a collision-limit estimate on ωB97M(2)//PBE0-D3(BJ) with Lindemann falloff gives the gas-phase reaction MoOF4 → MoOF3 + F (remark: not checked against measurements) a log10 of an upper bound on the rate constant in s⁻¹ at 300 °C, in 100 Pa of N2 of -20.7.
ωB97M-V without VV10//ωB97X-D3(BJ) gives gaseous In(SH)3 (name: tris(sulfanyl)indium) (remark: not checked against measurements) an orientationally averaged static electronic polarizability of 15.6 Å3.